BrCl$_2$Li$_2$Na (space group #36) was studied in r²SCAN, for one domain at 0 K, where its size of the longitudinal piezoelectric coefficient d along c equals 39.9 pC/N.
Ba$_2$GaGeN (space group #11) was studied in hybrid DFT (HSE06), where its calculated band gap equals 0.38 eV.
Within DD-RSH-CAM with spin-orbit coupling, I$_2$Mg$_2$Po (space group #166) is found to have a calculated excess of the least direct gap over the band gap by DD-RSH-CAM of 1.01 eV.
Within r²SCAN+rVV10, ITeZr (space group #59) is found to have a volume of 31.8 Å³/atom.